Computed values

DFT (r2SCAN) gives Ni3Zn2Al8 (Cmmm) an Im ε_inter at ħω = 0.5 eV of 70, an Im ε_inter at ħω = 0.75 eV of 48, an Im ε_inter at ħω = 1 eV of 31, an Im ε_inter at ħω = 1.25 eV of 18, an Im ε_inter at ħω = 1.5 eV of 15 and an Im ε_inter at ħω = 2 eV of 19.